First-principles data

With MACE-MPA-0 (machine-learned potential), we obtain for InAuNiSn (space group C2/m) an incompressibility of 84 GPa.
With DFT-PBEsol, we obtain for a Nb-on-Ti substitution (NbTi) (next to 7 Al and 7 Ti) in Ti3Al2 (space group R-3m) (1-in-21 replacement) a density of electronic states g(E) within roughly 0.4 eV on either side of the Fermi level of 0.943 states/eV per atom, a spin polarization around the Fermi energy of -1.25 %, a net spin magnetisation per cell of 5.306 Bohr magnetons and a largest local magnetic moment (spin contribution) of 0.416 Bohr magnetons.